| compound | symmetry | case | functional | remark | result |
|---|---|---|---|---|---|
| Mg3RuPd2InPb2 | Amm2 | constrained to the Mg3RuPd2InGe2 lattice | HSE06 | doubtful | mean density of states in a window of roughly ±0.2 eV centred on EF 0.327 states/eV per atom |
| SrAg2S2 | I41/amd | - | LAK | doubtful: it includes the strain energy of another functional's geometry | ΔHf -1.13 eV atom⁻¹ |
| Cu2CdGeSeS3 | P1 | ordering with P1 symmetry, 50% of pairs unlike | LDA | doubtful: it includes the strain energy of another functional's geometry | ΔHf -0.42 eV atom⁻¹ |
| Al2Ti2O7 | C2/m | - | SCAN+rVV10 | - | calculated minimum direct energy gap 3.587 eV |